DFT results

orthorhombic yttrium fluoride, neutral F monovacancy (on the site with bonds of Y 2.29, Y 2.30, Y 2.50 Å), q=0, unpaired electrons: 1 by RPA+ on r2SCAN's orbitals (remark: not checked against measurements) → formation energy relative to ½ F2(g) 7.01 eV